Calculated properties

Formula	Symmetry	Case	Theory	Remark	Result
AlMe2Cl adsorbed on bare θ-TaN(0001), ending in Ta	-	coverage 1.12 per nm², reacted: split into AlC2H4 (on Ta), 2 × H (on Ta) and Cl (on Ta), 1 Al-Cl and 2 C-H bonds opened	vdW-DF2	the same calculation in r2SCAN+rVV10 missed its lab check; counts from the monomer, though the vapour can be largely dimers; the surface is metastable, as it has a lower form; other products may be lower	energy of reactive adsorption from the gas phase, negative for exothermic adsorption -4.11 eV
Ge + Lu system (two neutral atoms in free space)	-	lowest-energy spin-unrestricted solution found	scalar-relativistic LDA	unlike r2SCAN's	net number of unpaired electrons at 2.4 Å 1
O adsorbed on clean RuAl(110), coverage 4.0 nm⁻²	-	in-plane supercell area: 1.00 nm2	RPBE//r²SCAN+rVV10	r2SCAN+rVV10 missed its lab check on level shifts; r2SCAN+rVV10's magnetism here may be an artefact; this coverage is unstable against its neighbours, or a lower structure was missed	work function 5.00 eV; modification-induced work function change, ΔΦ 0.41 eV
intermediate of the gas-phase silylation Rh(EtCp)(chd) + SiH4 → Rh(SiH3)(chd) + EtCpH	-	singlet, whose only reacting bonds are the old Rh-C and the new Rh-Si; EtCpH: 1-ethylcyclopentadiene, chd: 1,3-cyclohexadiene	r²SCAN-D4//ωB97X-D3(BJ)	not checked against measurements	ΔH_298 with respect to the isolated reactants -28.0 kJ mol⁻¹
reaction 6 Al(C2H5)3(g) + 1/2 [ScBr3]2(g) → Al3Sc(s) + 3 Al(C2H5)2Br(g) + 6 C2H4(g) + 6 C2H6(g)	-	-	r²SCAN+rVV10//rev-vdW-DF2	this method missed its lab check, putting depositions too far uphill	E_elec(products) − E_elec(reactants) 0.92 eV; reaction free energy at 200 °C with each gas at 1 bar -4.23 eV; reaction free energy at 300 °C with each gas at 1 bar -5.24 eV; reaction free energy at 400 °C with each gas at 1 bar -6.22 eV
gaseous Zr(OMe)3⁺	-	singlet, cation of: trimethoxozirconium	ωB97X-D3(BJ)	-	charge on the Zr atom from Hirshfeld population analysis (HPA) 1.21 e; Hirshfeld charge on each methoxy ligand -0.07 e
α-quartz silica	P3221, No. 154	P–O defect pair (P_Si–O_i), charge 0, spin 1/2, about C2 symmetry, nucleus: P with 5 O at 1.57 to 1.65 Å, part of the defect, 1.57 Å from the atom with the most spin	HSE	-	Voronoi spin population of the atom -0.023 electrons; net s-electron spin within the atom's projector augmented-wave sphere -0.006 electrons; p-projected spin magnetization within the atom's PAW sphere -0.015 electrons; d-projected spin magnetization within the atom's PAW sphere -0.010 electrons
clean Cu(111) surface	-	band of the antisymmetric Hf-Cl stretch of Cl bonded to Hf (2 modes per cell) at the reacting site after the step HfCl4 → HfCl3* + Cl*, slab model with a cell area of 0.9 nm²	r²SCAN+rVV10	not checked against measurements; the product may have lower forms	integrated IR absorption intensity per cell, polarised along the surface normal 0.3 km/mol
O-site N dopant in low-density a-InGaZnO4 (5.53 g/cc)	-	on O site, pre-defect bond distances 1.88 Å to Ga and 1.96/2.03/2.12 Å to Zn	DD-PBE0	a learned potential made the glass; not checked against measurements, and a related check on crystals missed; a single hole may be bound too weakly; one site in one model; includes a lasting rearrangement of the glass	effective correlation energy U -0.77 eV
near-interface O vacancy in Al2O3/GaN(0001)	-	0.8 Å into the amorphous Al2O3 from interface 1, the Ga face, (0001), of GaN against Al2O3, total charge +1, reaction: H in the O vacancy → the vacancy + H on a nearby anion	HSE06 + transition-state theory with a kT/h prefactor	one path at one site in one model; not checked against measurements	log10 of the zero-point-energy-corrected forward reaction frequency in Hz (s⁻¹) at 125 °C -16.9; log10 of the zero-point-energy-corrected forward reaction frequency in Hz (s⁻¹) at 400 °C -4.5
indium nitride	P63mc, No. 186	threading edge dislocation (TED), Burgers vector 1/3⟨11-20⟩, line along [0001], glide plane (1-100), core structure: 4 ring, dipole array with cores 20 Å apart	r²SCAN	the same calculation in HSE06 missed its lab check; the cell has little or no gap, so it may not be converged	highest occupied level relative to the bulk VBM (bulk band gap 0.08 eV) 0.30 eV; lowest unoccupied level relative to the bulk VBM (bulk band gap 0.08 eV) 0.33 eV
single-layer MoS2 with 11.5 adsorbed O atoms per nm²	-	reaction H2O(g) → O(surface) + H2(g), in-plane supercell area: 1.40 nm2	HSE06//r²SCAN+rVV10	not checked against measurements; a rebuilt layer, which a real surface needn't reach	coverage-averaged reaction energy, 0 → this coverage 1.64 eV
rearranged hydroxylated h-La2O3(0001) (OH-terminated) + 6.7 adsorbed HF/nm²	-	in-plane supercell area: 1.20 nm2	r²SCAN+rVV10	a rebuilt layer, which a real surface needn't reach	valence-band maximum (VBM) of the upper half-slab on the absolute vacuum scale -5.77 eV; CBM of the slab's upper half vs. vacuum -1.41 eV
breakdown of CCHC already adsorbed on iridium (111) into CHC* and adsorbed C	-	-	harmonic transition-state theory on RPBE//rev-vdW-DF2	-	200 °C forward rate constant, log10(k/s⁻¹) 0.9; 300 °C forward rate constant, log10(k/s⁻¹) 3.2; 400 °C forward rate constant, log10(k/s⁻¹) 4.8; log10 of the reverse rate constant in s⁻¹ at 300 °C, per site at unit coverages 3.4
dissociative electron attachment to gas-phase BeI2 yielding BeI⁻ + I	-	-	PBE0-D3(BJ)//ωB97X-D3(BJ)	not checked against measurements	minimum energy thermochemically required for the reaction at 0 K 2.66 eV
gaseous SeMe(SH)	-	name: methyl(sulfanyl)selenium	binary-encounter-Bethe (BEB) theory on Hartree-Fock orbitals with an ωB97M-V threshold	not checked against measurements	σ_ion (total, electron impact, 70 eV) 11.2 Å²; σ_ion (total, electron impact, 100 eV) 10.5 Å²; σ_ion (total, electron impact, 200 eV) 7.86 Å²; σ_ion (total, electron impact, 500 eV) 4.41 Å²; σ_ion (total, electron impact, 1000 eV) 2.62 Å²
180° domain wall of (010) orientation in HfO2 in its polar orthorhombic Pca2_1 structure	-	wall preserving the tetragonal pattern and polar-layer alignment, Δa/a = 0% and Δb/b = -3% at right angles to the polar axis	LDA on r²SCAN+rVV10 geometries	not checked against measurements	domain wall energy 537 mJ/m²; coherent domain-wall motion barrier per step, with O kept in its cation tetrahedron 73.3 mJ/m²
reaction Rh(C2H4)2(Cp)* → Rh(cyclo[CCHCHCHCH])(C2H4)2* + H* on Rh(211) precovered with 15.7 H per nm²	-	periodic surface cell of 1.78 square nanometres	RPBE//rev-vdW-DF2	the clean surface was searched harder than the layer; it binds differently on the clean surface; the clean surface's value is doubtful	ΔETS relative to the clean surface (gas-phase reference for both) 0.88 eV
amorphous MoO3 with 4.1 OH/nm² (model of the native oxide on Mo)	-	reaction O-H* + MoCl5 → O-MoCl4* + HCl at a full inhibitor layer of aniline (bound by aniline + OH* → C6H6N* + H2O; 2.7 per nm²), 1.46 nm² periodic slab model	r²SCAN+rVV10	not checked against measurements; one patch of a glass that a learned potential made	ΔE_rxn (separated reactants → separated products) -0.79 eV
an N vacancy near the interface of Si3N4 on the polar faces of GaN	-	5.3 Å into the amorphous Si3N4 from interface 2, the N face, (000-1), of GaN against Si3N4, at a site bonded to 3 Si	TASK	one site in one model; a metastable level in HSE06; the glass itself may hold the carrier; includes a wider rearrangement of the stack; the defect moves or rebonds away from this site; the same calculation in HSE06 missed its lab check	Fermi level position above the GaN VBM where the stable charge state changes between +2 and +1 0.85 eV
appearance of F⁺ from gaseous C2F5Br under electron impact (co-products: CF3CFBr + 2 e⁻)	-	parent molecule: bromopentafluoroethane	B2GP-PLYP-D3(BJ)//ωB97X-D3(BJ)	this method's mean absolute error is over its lab check's limit	minimum energy thermochemically required for the reaction at 0 K 22.20 eV
gaseous ZrMe4⁺	-	doublet, cation of: tetramethylzirconium	ωB97X-D3(BJ)	-	charge on the Zr atom from Hirshfeld population analysis (HPA) 0.87 e; least positive Hirshfeld group charge among the methyl ligands -0.07 e; Hirshfeld charge per methyl ligand (most positive value) 0.34 e; Hirshfeld Nα − Nβ for the Zr atom 0.18; lowest integrated Hirshfeld spin density on a single CH3 ligand 0.00; maximum Hirshfeld spin population on a single CH3 ligand 0.81
cubic gallium arsenide	-	vacancy–H defect pair (V_As–H_i), most stable geometry for each charge state	HSE	-	Fermi level above EV at which the stable charge state changes between +2 and 0, for a hydrostatic volume change of -1.5% 0.526 eV; Fermi level above EV at which the stable charge state changes between +2 and 0, for a hydrostatic volume change of +1.5% 0.676 eV; charge transition level ε(+2/0) relative to the VBM at +2% biaxial strain in the (001) plane, most favorable defect orientation 0.530 eV; CTL (+2/0) from the valence band edge at -1% strain, [110] uniaxial loading, most favourable orientation 0.462 eV; CTL (+2/0) from the valence band edge at +1% strain, [110] uniaxial loading, most favourable orientation 0.578 eV
(Zn, W)-codoped w-AlN with Zn on 6.25% and W on 2.08% of cation sites	-	zero stress, one Al44Zn3WN48 special quasirandom structure (SQS)	LDA	the same calculation in r2SCAN+rVV10 missed its lab check	high-frequency relative permittivity ε∞ perpendicular to c 4.75; extraordinary component of the high-frequency dielectric tensor, E ∥ c 5.08